Calculated properties

tetragonal CrRu₅Al₄ (P4/mmm, no. 123) by DFT (PBEsol) => net magnetic moment μ 0.10 μB per atom